Q: What does RPBE//rev-vdW-DF2 give for an adlayer of CH3O on Si-terminated tetragonal MoSi2(112) (1.24 nm² cell) (remark: not checked against measurements)?
A: The coverage-dependent average formation energy per adsorbate, θ = 0.8 nm⁻², relative to CH4, H2O and H2 in the gas phase is 0.21 eV, the coverage-dependent average formation energy per adsorbate, θ = 2.4 nm⁻², relative to CH4, H2O and H2 in the gas phase is 0.28 eV and the coverage-dependent average formation energy per adsorbate, θ = 4.8 nm⁻², relative to CH4, H2O and H2 in the gas phase is 0.33 eV.

Task: estimate the RPBE//rev-vdW-DF2 result for an adlayer of Me-amd on Ni/Si-terminated NiSi(010) (axes b < a < c) (1.16 nm² cell, Me-amd: N,N'-dimethylacetamidinate) (remark: not checked against measurements; at best metastable in rev-vdW-DF2; a forced packing, past saturation).
Answer: coverage-dependent average formation energy per adsorbate, θ = 4.3 nm⁻², relative to CH4, NH3 and H2 in the gas phase 6.35 eV

Task: estimate the rev-vdW-DF2 result for an adlayer of NH on N/Ti-terminated TiN(100) (1.07 nm² cell) (remark: not checked against measurements; the surface itself rearranges; may be far too high, as forms that rebuild the surface were set aside).
Answer: mean formation energy per adsorbate at 7.5 per nm², against NH3(g) and H2(g) 0.90 eV

Q: What does rev-vdW-DF2 give for an atomic Si overlayer on Ni-terminated δ-Ni2Si(100), with axes b < a < c (A = 1.05 nm²) (remark: not checked against measurements)?
A: The mean formation energy per adsorbate at 1.0 per nm², against SiH4(g) and H2(g) is -0.67 eV, the mean formation energy per adsorbate at 3.8 per nm², against SiH4(g) and H2(g) is -0.71 eV, the mean formation energy per adsorbate at 7.6 per nm², against SiH4(g) and H2(g) is -0.69 eV, the mean formation energy per adsorbate at 9.6 per nm², against SiH4(g) and H2(g) is -0.62 eV, the mean formation energy per adsorbate at 11.5 per nm², against SiH4(g) and H2(g) is -0.59 eV and the mean formation energy per adsorbate at 13.4 per nm², against SiH4(g) and H2(g) is -0.55 eV.